Calculated properties

formula & case & functional & remark & result \\
\hline
α-cristobalite SiO2(101) with 2.4 OSiMe3 and 2.4 OH per nm² & surface Si atom (bonded to O and 2 C, and to O of the adsorbate; 1.3 Å below the adsorbate-free surface's top heavy atom) beside reacted HCOOH (turned into C2H5O2 (with CH3 from the slab, on Si)), coverage 0.61 per nm² & r2SCAN ΔSCF on r2SCAN+rVV10 geometries & its lab check passed, but had no case like this; one of several forms of this termination; other products may be lower & Si 2p3/2 XPS binding energy referred to the vacuum level of the surface before adsorption and calibrated to a single measured peak 106.55 eV; Si 2p3/2 chemical shift referenced to the substrate's own Si 2p3/2 line -1.29 eV; initial-state contribution to the Si 2p3/2 core-level shift relative to the substrate peak -1.13 eV; final-state term of ΔE$_B$(Si 2p3/2) relative to the substrate peak -0.16 eV \\
β-Si$_3$N$_4$ (0001) surface without adsorbates & surface Si atom (bonded to 3 N, and to C of the adsorbate; 0.2 Å below the adsorbate-free surface's top heavy atom; one of 3 alike) beside reacted InMe3 (split into In (on N) and 3 × CH3 (on Si)), surface coverage 0.67 nm⁻² & HSE06 ΔSCF on r2SCAN+rVV10 geometries & its lab check passed, but had no case like this; the surface is metastable, as it has a lower form; other products may be lower & Si 2p3/2 XPS binding energy referred to the vacuum level of the surface before adsorption and calibrated to a single measured peak 106.92 eV; Si 2p3/2 chemical shift referenced to the substrate's own Si 2p3/2 line 0.11 eV \\
Si(100)-(2×1), with one Cl on each dimer atom & surface Si atom (bonded to 3 Si, and to I of the adsorbate; 1.9 Å below the adsorbate-free surface's top heavy atom) beside reacted SiH2I2 (split into ClH2ISi (with Cl from the slab, with no bond to the surface) and I (on Si)), coverage 0.85 per nm² & PBEsol ΔSCF on r2SCAN+rVV10 geometries & its lab check passed, but had no case like this; other products may be lower & Si 2p3/2 XPS binding energy referred to the vacuum level of the surface before adsorption and calibrated to a single measured peak 105.55 eV; Si 2p3/2 chemical shift referenced to the substrate's own Si 2p3/2 line 0.54 eV \\
CoSi$_2$(111) (bare, Si-Co-Si termination) & Si atom (in Cl2Si; bonded to 2 Cl, and to Co of the surface) of reacted SiCl4 (split into Cl2Si (on Co) and 2 × Cl (on Co and Si)), surface coverage 0.91 nm⁻² & r2SCAN ΔSCF on r2SCAN+rVV10 geometries & its lab check passed, but had no case like this; other products may be lower & Si 2p3/2 XPS peak position on a Fermi-referenced binding-energy scale calibrated with one measured line 101.14 eV; Si 2p3/2 chemical shift referenced to the substrate's own Si 2p3/2 line 1.76 eV; initial-state contribution to the Si 2p3/2 core-level shift relative to the substrate peak 1.69 eV; final-state term of ΔE$_B$(Si 2p3/2) relative to the substrate peak 0.07 eV \\
pristine (010) facet of Pnma NiSi (smallest lattice constant b) & surface Si atom (bonded to 4 Ni and Si, and to Al of the adsorbate; 0.1 Å above the adsorbate-free surface's top heavy atom) beside reacted AlH3(NMe3) (split into C3H11AlN (on Ni and Si) and H (on Si)), surface coverage 0.89 nm⁻² & r2SCAN ΔSCF on r2SCAN+rVV10 geometries & its lab check passed, but had no case like this; the thin slab distorts; the surface is metastable, as it has a lower form; other products may be lower & Si 2p3/2 XPS peak position on a Fermi-referenced binding-energy scale calibrated with one measured line 98.86 eV; Si 2p3/2 chemical shift referenced to the substrate's own Si 2p3/2 line -0.71 eV; initial-state contribution to the Si 2p3/2 core-level shift relative to the substrate peak -0.62 eV; final-state term of ΔE$_B$(Si 2p3/2) relative to the substrate peak -0.09 eV \\